Simulation summary

ZnCs2I4 (space group Pnma) / r²SCAN / modulus of rigidity (G): 3 GPa / E: 9 GPa
SiTe (space group R3m) / r²SCAN+rVV10 / modulus of rigidity (G): 39 GPa / E: 91 GPa
Li2Ni5Si (space group Pbam) / r²SCAN / modulus of rigidity (G): 67 GPa / E: 175 GPa
AlHf4Si (space group I422) / r²SCAN+rVV10 / modulus of rigidity (G): 89 GPa / E: 218 GPa
ZrGe2 (space group Cmcm) / GGA-PBEsol / modulus of rigidity (G): 80 GPa / E: 197 GPa
Au5Ba (space group P6/mmm) / r²SCAN+rVV10 / modulus of rigidity (G): 21 GPa / E: 58 GPa
quartz-type GaPO4 / r²SCAN+rVV10 / modulus of rigidity (G): 29 GPa / E: 72 GPa
TiTa3N4 (space group Pm-3m) / r²SCAN / modulus of rigidity (G): 153 GPa / E: 399 GPa
NiGaSn (space group F-43m) / GGA-PBEsol / modulus of rigidity (G): 45 GPa / E: 117 GPa
Pt5MnP (space group P4/mmm) / r²SCAN / modulus of rigidity (G): 78 GPa / E: 210 GPa
Er2CoGe2 (space group C2/m) / r²SCAN / modulus of rigidity (G): 62 GPa / E: 153 GPa
AuBr2 (space group P-1) / r²SCAN+rVV10 / modulus of rigidity (G): 5 GPa / E: 15 GPa